DFT results

Formula; Symmetry; Case; Theory; Remark; Result
SrMn3P4O14; No. 14; evaluated at temperature T = 300 K; r²SCAN+U; -; "lattice thermal conductivity (a) 2.5 W/(m K); lattice thermal conductivity (b) 2.1 W/(m K); lattice thermal conductivity (c) 2.5 W/(m K)"
Al6Sr2O11; No. 58; evaluated at temperature T = 600 K; r2SCAN; -; "lattice thermal conductivity 2.2 W/(m K); isotopically pure lattice thermal conductivity 2.2 W/(m K); lattice thermal conductivity in 100 nm grains 2.1 W/(m K); lattice thermal diffusivity 0.70 mm²/s; isochoric heat capacity 3.12 MJ/(m³ K); heat capacity weighted anharmonic linewidth percent of frequency 4.2"
NdMn2O5; Pbam; at 300 K; r²SCAN+U; -; "lattice thermal conductivity 13 W/(m K); isotopically pure lattice thermal conductivity 13 W/(m K); lattice thermal conductivity in 100 nm grains 6.4 W/(m K); lattice thermal diffusivity 5.0 mm²/s; isochoric heat capacity 2.66 MJ/(m³ K); heat capacity weighted anharmonic linewidth percent of frequency 0.94"
RuPtBaO6; No. 149; evaluated at temperature T = 300 K; r2SCAN; "metallic, and in good metals electrons carry most of the heat; the lattice part leaves out scattering by electrons, so may be too high"; "lattice thermal conductivity 4.9 W/(m K); isotopically pure lattice thermal conductivity 5.0 W/(m K); lattice thermal conductivity in 100 nm grains 3.9 W/(m K); lattice thermal diffusivity 2.3 mm²/s; isochoric heat capacity 2.13 MJ/(m³ K); heat capacity weighted anharmonic linewidth percent of frequency 1.6"